crystal, case, method, remark, quadrupole coupling C_Q of ¹⁷O [MHz]
a-InGaZnO4 obtained at a quenching rate of 270 K ps⁻¹, "O atom (bonded to 2 Ga and 1 Zn; 3.22 Å from the defect) at an O vacancy (charge 0; the missing O was bonded to 1 In and 2 Zn; nearest metals Zn at 1.7 Å, Zn at 1.7 Å, In at 2.5 Å, Ga at 3.6 Å and Zn at 3.6 Å)", LAK on r2SCAN geometries, such values missed their lab check; a learned potential made the glass, 4.65